At the PBEsol level, CoPd$_{2}$Ni (space group P4/mmm) (remark: without LO-TO splitting) shows a highest zone-center phonon frequency of 248 cm⁻¹.
According to HISS, Ni3In2Bi (space group P6/mmm) has a density of states within about 0.2 eV of the Fermi level of 0.372 states/eV per atom.
At the sX-LDA level, B$_{2}$CTe (space group I$\bar{4}$2d) shows a volume of 11.1 Å³ per atom.
At the LDA level, Sc4NiPt3Sb4 (space group P-43m) shows a mean electron effective mass of 0.88 electron masses.
At the optPBE-vdW level, Ti$_{3}$AuAl$_{2}$ (space group P4/mmm) shows an elastic constant C33 of 173.6 GPa, an elastic constant C44 of 96.30 GPa, a Drude plasma energy (mean over directions) of 4.135 eV, a Drude plasma energy (in the basal plane) of 4.553 eV, a Drude plasma energy (along c) of 3.136 eV and a resistivity times mean free path, ρλ (mean over directions) of 10.09 10⁻¹⁶ Ω m².
According to rev-vdW-DF2, VMo$_{3}$N$_{4}$ (space group P$\bar{6}$m2) has a density of states within about 0.2 eV of the Fermi level of 0.373 states/eV per atom.
At the PBEsol level, bismuth tetratitanate (Bi$_{2}$Ti$_{4}$O$_{11}$) (space group C2/m) (+1% uniaxial strain along [010]) shows an energy relative to the unstrained cell of 0.894 meV/atom and a uniaxial stress, positive in tension of 2.377 GPa.
According to MACE-MPA-0 (machine-learned potential), In$_{2}$GaAuO$_{6}$ (space group P$\bar{1}$) has a formation energy of -1.36 eV per atom.